First-principles data

Compound; Symmetry; Case; Method; Remark; Formation energy [eV]
Al6Zr10O; #162; neutral aluminum vacancy defect (VAl), pure-element reservoirs, 34-atom supercell; PBE; -; 2.16
ordered Hf0.5Zr0.5O2; #115; neutral zirconium vacancy defect (VZr), pure-element reservoirs, 24-atom supercell; MACE-MPA-0+D3(BJ) (machine-learned potential); -; 16.14
AlIn2Sc3N6; #8; neutral nitrogen vacancy defect (VN) (next to 4 In and 2 Sc), pure-element reservoirs, 36-atom supercell; MACE-MPA-0 (machine-learned potential); -; 1.48
wurtzite MgO; P63mc; neutral H interstitial, 36-atom cell, O-rich; PBEsol; -; 2.50
ordered Mg0.2Zn0.8Te; #8; neutral tellurium vacancy defect (VTe) (site 3 of 5), pure-element reservoirs, 30-atom supercell; PBE+D4; doubtful: it includes the strain energy of another functional's geometry; 2.84
AlGa2N3; #156; neutral gallium vacancy defect (VGa) (site 3 of 4), pure-element reservoirs, 36-atom supercell; PBE; doubtful; 7.08
MoW2S6; -; neutral S-on-Mo antisite in a sheet, 36-atom cell, from the pure elements; PBEsol; -; 6.17
ST12 Ge; -; neutral lattice vacancy (VGe) (site 1 of 2), pure-element reservoirs, 24-atom supercell; PBE; -; 1.88
NbMo2CN2; P3m1; neutral Mo vacancy (next to 6 N), 24-atom cell, from the pure elements; LDA; doubtful: it includes the strain energy of another functional's geometry; 2.70
ordered Sc0.625Al0.375N; #35; neutral scandium vacancy defect (VSc) (site 3 of 4), pure-element reservoirs, 32-atom supercell; LAK; doubtful: it includes the strain energy of another functional's geometry; 9.23
Zr4HfC2N3; #8; neutral nitrogen vacancy defect (VN) (site 3 of 3), pure-element reservoirs, 30-atom supercell; r2SCAN; doubtful: it includes the strain energy of another functional's geometry; 3.57
MgZnF4; Cmmm; neutral Zn-on-Mg antisite, 24-atom cell, from the pure elements; LDA; -; 3.96
ordered Mg0.5Zn0.5O; #8; neutral oxygen vacancy defect (VO) (next to 1 Mg and 3 Zn), +3% biaxial (11-20) strain, 32-atom supercell, elemental reference states; SevenNet-0 (machine-learned potential); -; 4.92
MoWTa2C4; #38; neutral carbon vacancy defect (VC) (next to 1 Mo, 3 Ta and 2 W), pure-element reservoirs, 24-atom supercell; PBE; doubtful: it includes the strain energy of another functional's geometry; 1.35
AlScCO; #186; neutral interstitial hydrogen (H(i)), pure-element reservoirs, 32-atom supercell; MACE-MPA-0 (machine-learned potential); -; 0.76
GeSi2N4; Pm; neutral N vacancy (site 8 of 8), 28-atom cell, from the pure elements; PBE; -; 5.38
Al3Ga3As5Sb; #156; neutral native aluminum interstitial (Al(i)), pure-element reservoirs, 36-atom supercell; PBE+D3; doubtful: it includes the strain energy of another functional's geometry; 2.28
SnGe3Si2N8; #6; neutral tin-on-germanium antisite defect (SnGe) (site 3 of 3), pure-element reservoirs, 28-atom supercell; optB88-vdW; doubtful: it includes the strain energy of another functional's geometry; 1.36
Nb4TaHfN6; #6; neutral tantalum-on-niobium antisite defect (TaNb) (site 1 of 4), pure-element reservoirs, 24-atom supercell; PET-MAD-S 1.6 (machine-learned potential); -; 0.08
InSc5N6; #10; neutral scandium vacancy defect (VSc) (site 2 of 3), pure-element reservoirs, 24-atom supercell; PET-OMat-S (machine-learned potential); -; 9.16
SiO2; #5; neutral oxygen vacancy defect (VO) (site 3 of 5), 24-atom simulation cell, O-rich chemical potentials; PBE; doubtful; 5.51
HfV2Si; #225; neutral silicon vacancy defect (Va(Si)), pure-element reservoirs, 32-atom supercell; PET-OMat-S (machine-learned potential); -; 4.67
WMo2Si6; C222; neutral W vacancy, 36-atom cell, from the pure elements; PET-OMat-S (machine-learned potential); -; 2.45
ordered Ge0.375Si0.625; #35; neutral germanium vacancy defect (VGe) (next to 1 Ge and 3 Si), 32-atom simulation cell, Ge-rich chemical potentials; PET-OMat-S (machine-learned potential); -; 3.22
Cu3TeS3Cl; Cm; neutral Cu vacancy (site 1 of 2), under +0.5% of biaxial strain in the (11-20) plane, 32-atom cell, from the pure elements; PBE; -; 0.49
GaIn5N6; #156; neutral nitrogen vacancy defect (VN) (site 6 of 6), pure-element reservoirs, 36-atom supercell; PBEsol; -; 1.81
CSi3; P3m1; neutral Si vacancy (next to 1 C), 36-atom cell, C-rich; PBEsol; -; -0.73
GeSb2Te4; #166; neutral antimony vacancy defect (VSb), pure-element reservoirs, 28-atom supercell; PBE; -; 0.54
SiGe5N8; Pm; neutral Ge vacancy (site 2 of 5), 28-atom cell, from the pure elements; PBEsol; -; 9.42
ordered Sc0.6Al0.4N; #166; neutral scandium vacancy defect (VSc) (site 1 of 2), pure-element reservoirs, 40-atom supercell; PBEsol; -; 9.40
NbHfTiC3; #156; neutral native carbon interstitial (C(i)), pure-element reservoirs, 24-atom supercell; PET-OMat-S (machine-learned potential); -; 4.11
hexagonal close-packed Pd; -; neutral interstitial hydrogen (H(i)), pure-element reservoirs, 36-atom supercell; PET-OMAD-S (machine-learned potential); -; -0.24